HSE06 ΔSCF on r²SCAN+rVV10 geometries gives a C atom (in C9H16HfN2; bonded to H, 2 C and Hf; one of 5 alike) of the adsorbed product of the step O-Hf(C5H5)(NMe2)2* + O → O-Hf(C5H5)(NMe2)(NMeCH2)* + OH (earlier: HfCp(NMe2)3 binds at O-H and loses NMe2 as HNMe2) on hydroxylated m-HfO2(-111) slab with 2.3 singly coordinated and 2.3 bridge-bonded OH groups per nm² of surface (coverage 0.76 per nm²) (remark: its lab check passed, but had no case like this; the product may have lower forms) a binding energy Eb of the carbon 1s level with respect to the vacuum level of the surface without adsorbates (calibrated to one measured line) of 289.72 eV.

PBEsol ΔSCF on r²SCAN+rVV10 geometries gives a C atom (in C6H13O3V; bonded to H, O and 2 C) of the adsorbed product of the step O-VO(OiPr)2* + H → O-VO(OiPr)(OCMe2)* + H2 (earlier: VO(OiPr)3 binds at O-H and loses OiPr as iPrOH) on hydroxylated α-cristobalite SiO2(101) (single silanols, 4.9 OH/nm²) (coverage 0.61 per nm²) (remark: its lab check passed, but had no case like this; the product may have lower forms) a binding energy Eb of the carbon 1s level with respect to the vacuum level of the surface without adsorbates (calibrated to one measured line) of 291.54 eV.